Calculated properties

| formula | symmetry | theory | result |
|---|---|---|---|
| Rb$_4$OBr$_2$ | I4/mmm, tetragonal | r2SCAN+rVV10 | electron density of states mass 0.41 m_e; effective density of conduction states at 300 K 6.5e+18 per cm³; distance to the next conduction band 1.59 eV; hole mass 1.4 m_e; hole density of states mass 5.9 m_e; effective density of valence states at 300 K 3.6e+20 per cm³ |
| BaZnGaAl$_2$ | I4mm, tetragonal | r2SCAN meta-GGA | volume 22.2 Å³/atom |
| Cr2IrB2 | Pnnm | r2SCAN meta-GGA | elastic constant (C11) 400 GPa; elastic constant (C12) 89.5 GPa; elastic constant (C13) 162 GPa; elastic constant (C22) 504 GPa; elastic constant (C23) 174 GPa; elastic constant (C33) 307 GPa |
| NaMoTeO$_6$ | P-31c, trigonal | r2SCAN meta-GGA | electron mass (in the ab plane) 2.6 m_e |
| PdCu$_2$Au$_3$In$_3$ | P-62m, hexagonal | r2SCAN meta-GGA | volume 17.3 Å³/atom |
| Li$_4$SnSb$_2$ | R-3m, rhombohedral | r2SCAN shifted to the HSE06 gap | calculated onset above band gap 0.35 eV; onset of direct absorption at 10 per μm 1.26 eV; direct absorption at 589 nm 72 per μm; efficiency of an ideal solar cell 0.5 μm thick by direct absorption 20.1 % |
| Zr$_3$Pd$_4$In$_2$ | P-3m1, trigonal | r2SCAN meta-GGA | reflectance (450 nm) 43 %; reflectance (550 nm) 47 %; reflectance (633 nm) 49 %; reflectance (650 nm) 50 % |
| LiNiInF$_6$ | P4$_2$nm, tetragonal | r2SCAN+U | nearest neighbours (Ni–F) 2.00 Å; nearest neighbours (Li–F) 2.02 Å; nearest neighbours (In–F) 2.08 Å |
| Rb$_2$RhF$_6$ | P-3m1, trigonal | HSE06 hybrid DFT | sizes of the largest moments within atomic spheres (Rh) 0.63 μB |
| CsLiAs | C2/m, monoclinic | r2SCAN+rVV10 | energy above hull 59 meV/atom; cohesive energy 2.46 eV/atom; density 4.12 g/cm³ |
| BaLa$_2$MnN$_4$ | Cmcm, orthorhombic | r2SCAN meta-GGA | states at the Fermi level 0.12 per eV per atom |
| CsRbGeSeS$_2$ | C2/m, monoclinic | r2SCAN+rVV10 shifted to the HSE06 gap | refractive index at long wavelengths 1.98; electronic permittivity 3.92; refractive index at 589 nm 2.05; birefringence at long wavelengths 0.143; birefringence at 589 nm 0.173; Abbe number 18 |